crystal	symmetry	theory	magnetic moment per atom [Bohr magnetons per atom]
Ag2HgSiSe4	#7	r2SCAN+rVV10	0.00
Zr4CN3	#221	r2SCAN	0.00